First-principles data

Pd7Cu4Ga (P-3m1), Pt substituting for Pd (next to 6 Cu and 8 Pd), 1 in 21
functional: r²SCAN+SOC
remark: doubtful: it includes the strain energy of another functional's geometry
substitution energy: 0.0 eV

molybdenum carbide Mo2C (P-31m), Ti atom occupying a Mo lattice site, 1 in 18
functional: PBEsol
substitution energy: -1.4 eV